Calculated properties

Calculations on B on Mg's site next to B on Mg's site in MgO (Fm-3m) (charge +1, spin 1/2, about C2 symmetry, nucleus: O with 1 B at 1.43 Å and 4 Mg at 2.01 to 2.41 Å, 1.43 Å from the atom with the most spin, mean of 2 alike) with HSE06 (remark: this charge is never the stable one) yield a ¹⁷O isotropic hyperfine coupling constant of -22.9 MHz, an anisotropic ¹⁷O hyperfine coupling constant b (A∥ = a + 2b) of -11.7 MHz, a ¹⁷O nuclear quadrupole coupling e²Qq/h of -4.69 MHz, a η_Q of 0.51, an integrated spin magnetization in the atom's Voronoi volume of 0.065 electrons and a local s-channel spin population (PAW-sphere projection) of 0.003 electrons.
Calculations on an O atom (bonded to 1 In, 1 Ga and 2 Zn; 3.01 Å from the defect) at interstitial H (charge +1; as a hydroxyl; nearest metals Zn at 2.6 Å, In at 2.6 Å, In at 2.7 Å, Zn at 2.9 Å and Ga at 3.2 Å) in amorphous InGaZnO4 (cooled at 270 K/ps) with r2SCAN (remark: such values missed their lab check; a learned potential made the glass; includes a lasting rearrangement of the glass) yield a ¹⁷O QCC (C_Q) of -3.37 MHz and an asymmetry parameter η of the electric field gradient tensor of 0.65.
Calculations on an isolated [10-10] nanowire with a diameter of 0.82 nm, made of TaSi2 (P6222) (30 atoms per repeat, as Ta10Si20) with r2SCAN (remark: not checked against measurements) yield an E − E_bulk per atom at 0 K of 0.954 eV/atom and an excess energy per unit nominal surface area at 0 K of 2.16 J m⁻².
Calculations on a cobalt substitutional on tin (Co_Sn) in rutile SnO2 (net spin 1 μB at charge 0 and 2 μB at charge -1, in a metastable form at charge -1) with HISS (remark: a lower electronic state was found; such barriers missed their lab check, and real ones can be far lower) yield a Marcus electron-capture barrier, q = 0 of 0.49 eV, a classical hole-capture energy barrier from the crossing of the configuration-coordinate curves, initial charge -1 of 0.24 eV and a ΔE_b for h⁺ capture (Marcus), initial charge state -1 of 0.13 eV.